Simulation summary

Cs2AuZnO (space group P21/m) by r²SCAN+rVV10 → absorptive part of the interband relative permittivity at 3 eV 4.8, absorptive part of the interband relative permittivity at 5 eV 3.3
ScMgAl<sub>4</sub> intermetallic (space group F-43m) by r²SCAN → absorptive part of the interband relative permittivity at 3 eV 23, absorptive part of the interband relative permittivity at 5 eV 5.9
zirconium oxide Zr<sub>5</sub>O<sub>2</sub> (space group C2/c) by r²SCAN → absorptive part of the interband relative permittivity at 0.5 eV 52, absorptive part of the interband relative permittivity at 0.75 eV 43, absorptive part of the interband relative permittivity at 1 eV 37, absorptive part of the interband relative permittivity at 1.25 eV 27, absorptive part of the interband relative permittivity at 1.5 eV 21, absorptive part of the interband relative permittivity at 2 eV 19
Ni<sub>2</sub>AuZn<sub>8</sub> intermetallic (space group C2/m) by r²SCAN → absorptive part of the interband relative permittivity at 3 eV 13, absorptive part of the interband relative permittivity at 5 eV 5.2
nickel palladium silicide NiPd<sub>3</sub>Si<sub>4</sub> (space group P2<sub>1</sub>/m) by r²SCAN → absorptive part of the interband relative permittivity at 3 eV 14, absorptive part of the interband relative permittivity at 5 eV 9.8
RhIrBi6 (space group P-1) by r²SCAN+rVV10 → absorptive part of the interband relative permittivity at 3 eV 18, absorptive part of the interband relative permittivity at 5 eV 6.9
CaRh2Ga3 (space group P6/mmm) by r²SCAN → absorptive part of the interband relative permittivity at 3 eV 8.2, absorptive part of the interband relative permittivity at 5 eV 6.1
magnesium vanadium germanide MgV<sub>6</sub>Ge<sub>6</sub> (space group P6/mmm) by r²SCAN → absorptive part of the interband relative permittivity at 3 eV 12, absorptive part of the interband relative permittivity at 5 eV 17
GePRh<sub>2</sub> (space group Pmc2<sub>1</sub>) by r²SCAN → absorptive part of the interband relative permittivity at 0.5 eV 3.0, absorptive part of the interband relative permittivity at 0.75 eV 5.3, absorptive part of the interband relative permittivity at 1 eV 9.4, absorptive part of the interband relative permittivity at 1.25 eV 13, absorptive part of the interband relative permittivity at 1.5 eV 18, absorptive part of the interband relative permittivity at 2 eV 17
BaYPt<sub>2</sub>Zn<sub>2</sub> intermetallic (space group P-3m1) by r²SCAN → absorptive part of the interband relative permittivity at 3 eV 9.0, absorptive part of the interband relative permittivity at 5 eV 4.4
ScZrPtZn (space group Pmmm) by r²SCAN → absorptive part of the interband relative permittivity at 3 eV 9.4, absorptive part of the interband relative permittivity at 5 eV 13
lanthanum magnesium silicide LaMgSi (space group I4/mmm) by r²SCAN → absorptive part of the interband relative permittivity at 0.5 eV 37, absorptive part of the interband relative permittivity at 0.75 eV 30, absorptive part of the interband relative permittivity at 1 eV 21, absorptive part of the interband relative permittivity at 1.25 eV 18, absorptive part of the interband relative permittivity at 1.5 eV 16, absorptive part of the interband relative permittivity at 2 eV 17
matlockite-type ClEuO by r²SCAN → absorptive part of the interband relative permittivity at 0.5 eV 4.7, absorptive part of the interband relative permittivity at 0.75 eV 3.1, absorptive part of the interband relative permittivity at 1 eV 2.0, absorptive part of the interband relative permittivity at 1.25 eV 1.1, absorptive part of the interband relative permittivity at 1.5 eV 1.2, absorptive part of the interband relative permittivity at 2 eV 1.3
Y3ZnAl3Ge2 (space group P-62m) by r²SCAN → absorptive part of the interband relative permittivity at 3 eV 20, absorptive part of the interband relative permittivity at 5 eV 6.7
Hf3ZrC4 (space group Pm-3m) by r²SCAN → absorptive part of the interband relative permittivity at 3 eV 10, absorptive part of the interband relative permittivity at 5 eV 8.8
CrRh<sub>2</sub>Ir<sub>5</sub> intermetallic (space group I4/mmm) by r²SCAN → absorptive part of the interband relative permittivity at 3 eV 22, absorptive part of the interband relative permittivity at 5 eV 5.8
Ru<sub>5</sub>GaAl<sub>6</sub> intermetallic (space group Immm) by r²SCAN → absorptive part of the interband relative permittivity at 3 eV 11, absorptive part of the interband relative permittivity at 5 eV 7.6
La<sub>2</sub>Ir<sub>9</sub>Al<sub>16</sub> intermetallic (space group Immm) by r²SCAN → absorptive part of the interband relative permittivity at 3 eV 13, absorptive part of the interband relative permittivity at 5 eV 9.5
niobium copper nitride Nb<sub>3</sub>CuN (space group Cmcm) by r²SCAN → absorptive part of the interband relative permittivity at 0.5 eV 59, absorptive part of the interband relative permittivity at 0.75 eV 49, absorptive part of the interband relative permittivity at 1 eV 39, absorptive part of the interband relative permittivity at 1.25 eV 32, absorptive part of the interband relative permittivity at 1.5 eV 30, absorptive part of the interband relative permittivity at 2 eV 26
Au<sub>2</sub>GeSb (space group R-3m) by r²SCAN → absorptive part of the interband relative permittivity at 0.5 eV 112, absorptive part of the interband relative permittivity at 0.75 eV 67, absorptive part of the interband relative permittivity at 1 eV 35, absorptive part of the interband relative permittivity at 1.25 eV 28, absorptive part of the interband relative permittivity at 1.5 eV 27, absorptive part of the interband relative permittivity at 2 eV 21
ScPdGa<sub>3</sub> intermetallic (space group Pm-3m) by r²SCAN → absorptive part of the interband relative permittivity at 3 eV 16, absorptive part of the interband relative permittivity at 5 eV 8.9
SrAg6Ga4 (space group P-6m2) by r²SCAN → absorptive part of the interband relative permittivity at 0.5 eV 103, absorptive part of the interband relative permittivity at 0.75 eV 68, absorptive part of the interband relative permittivity at 1 eV 46, absorptive part of the interband relative permittivity at 1.25 eV 32, absorptive part of the interband relative permittivity at 1.5 eV 19, absorptive part of the interband relative permittivity at 2 eV 13
ZrMnAl<sub>2</sub> intermetallic (space group Cmcm) by r²SCAN → absorptive part of the interband relative permittivity at 3 eV 13, absorptive part of the interband relative permittivity at 5 eV 11
Zr<sub>5</sub>PdIn<sub>4</sub> intermetallic (space group P4/mmm) by r²SCAN → absorptive part of the interband relative permittivity at 0.5 eV 62, absorptive part of the interband relative permittivity at 0.75 eV 40, absorptive part of the interband relative permittivity at 1 eV 31, absorptive part of the interband relative permittivity at 1.25 eV 22, absorptive part of the interband relative permittivity at 1.5 eV 17, absorptive part of the interband relative permittivity at 2 eV 16